Computed values

TlGa2Cl8 in No. 12
functional: r²SCAN+rVV10
hole mass (at 18° from a): 4.7 m_e
hole mass (along b): 7.3 m_e
hole mass (at 18° from the normal to the ab plane): 22 m_e